DFT results

compound	functional	remark	minimum energy thermochemically required for the reaction at 0 K [eV]
electron-impact ion-pair formation from gas-phase Y(SiH3)3 yielding Y(SiH3)2⁺ and SiH3⁻	ωB97M-V//ωB97X-D3(BJ)	not checked against measurements; a ground state's spin is unsure	7.25
dissociative attachment process e + IrCl3Br → Br + IrCl3⁻ in the gas phase	ωB97M-V//ωB97X-D3(BJ)	not checked against measurements; includes a large, rough spin-orbit shift; a ground state's spin is unsure	-2.03